Simulation summary

amorphous InGaZnO4, O atom (bonded to 1 In, 1 Ga and 1 Zn; 3.54 Å from the defect) at an O vacancy holding two H (charge +2; as one H on metal and a hydroxyl; the missing O was bonded to 2 Ga and 1 Zn; nearest metals Ga at 2.0 Å, Zn at 2.1 Å, Ga at 2.5 Å, Ga at 3.1 Å and In at 3.4 Å)
functional: LAK on r2SCAN geometries
remark: such values missed their lab check; a learned potential made the glass
¹⁷O NMR quadrupolar coupling parameter C_Q: 4.87 MHz